## Fe2Pd5Pt2(31-3) surface [#12]
r²SCAN results
work function: 4.99 eV

## CaMg2Pt(111) surface [#62]
r²SCAN results
work function: 3.23 eV